First-principles data

compound; space group; method; result
Fe2MoO6; R3m; r²SCAN; "spin-spiral energy gain over the lowest collinear state 8.1 meV per magnetic atom; spin rotation per unit length along the spiral propagation direction 369 ° per nm; pitch length of the magnetic spiral 10 Å; deviation from collinearity of the nearest mutually rotated spins in the spin spiral 61 degrees"
SrCaCoN2; C2/m; r²SCAN; spin-spiral energy gain over the lowest collinear state 0.4 meV per magnetic atom
MgVO2; R-3m; r²SCAN+U; "spin-spiral energy gain over the lowest collinear state 8.9 meV per magnetic atom; spin rotation per unit length along the spiral propagation direction 401 ° per nm; pitch length of the magnetic spiral 9 Å; deviation from collinearity of the nearest mutually rotated spins in the spin spiral 60 degrees"
copper cobaltite (CuCo2O4); I4_1/amd; r²SCAN+U; "spin-spiral energy gain over the lowest collinear state 2.0 meV per magnetic atom; spin rotation per unit length along the spiral propagation direction 358 ° per nm; pitch length of the magnetic spiral 10 Å; deviation from collinearity of the nearest mutually rotated spins in the spin spiral 67 degrees"
Y3Fe2Co4Si6; C2/m; r²SCAN; "spin-spiral energy gain over the lowest collinear state 0.0 meV per magnetic atom; spin rotation per unit length along the spiral propagation direction 0 ° per nm; deviation from collinearity of the nearest mutually rotated spins in the spin spiral 0.00 degrees"
Ta2MnFe3; R-3m; r²SCAN; "spin-spiral energy gain over the lowest collinear state 0.0 meV per magnetic atom; spin rotation per unit length along the spiral propagation direction 0 ° per nm; deviation from collinearity of the nearest mutually rotated spins in the spin spiral 0.00 degrees"
copper(II) hexafluorotitanate (CuTiF6); P-1; r²SCAN+U; "spin-spiral energy gain over the lowest collinear state 0.0 meV per magnetic atom; deviation from collinearity of the nearest mutually rotated spins in the spin spiral 0.00 degrees; spin rotation per unit length along the spiral propagation direction 0 ° per nm"
ZnMn3Te4; I-42m; r²SCAN+rVV10; "spin-spiral energy gain over the lowest collinear state 0.0 meV per magnetic atom; spin rotation per unit length along the spiral propagation direction 0 ° per nm; deviation from collinearity of the nearest mutually rotated spins in the spin spiral 0.00 degrees"